Calculated properties

Q: What does DFT-r2SCAN give for an O atom (bonded to 2 In and 1 Ga; 3.82 Å from the defect) at interstitial H (charge +1; as a hydroxyl; nearest metals In at 2.5 Å, In at 2.5 Å, Zn at 2.6 Å, In at 2.7 Å and In at 2.7 Å) in low-density non-crystalline InGaZnO4 (mass density 4.75 g/cm³) (remark: such values missed their lab check; a learned potential made the glass)?
A: The quadrupole coupling C_Q of ¹⁷O is 4.59 MHz and the field-gradient asymmetry η is 0.29.

Task: estimate the HSE06 on r2SCAN geometries result for an O atom (bonded to 1 In and 2 Ga; 3.61 Å from the defect) at interstitial H (charge +1; as a hydroxyl; nearest metals In at 2.5 Å, In at 2.7 Å, In at 2.7 Å, In at 2.9 Å and In at 3.0 Å) in amorphous indium gallium oxide with an atomic In:Ga ratio of 3:1 (remark: such values missed their lab check; a learned potential made the glass; includes a lasting rearrangement of the glass).
Answer: quadrupole coupling C_Q of ¹⁷O -5.09 MHz